Computed values

Crystal, System, Functional, Remark, ⁶⁷Zn quadrupolar coupling constant C_Q [MHz]
low-density a-InGaZnO4 model with ρ = 5.53 g·cm⁻³, "Zn atom (bonded to 4 O; 3.82 Å from the defect) at interstitial H (charge +1; as a hydroxyl; nearest metals Ga at 2.3 Å, In at 2.8 Å, In at 2.9 Å, In at 3.2 Å and In at 3.3 Å)", LAK on r²SCAN geometries, "such values missed their lab check; a learned potential made the glass; the sign means little, as η is near 1", 43.6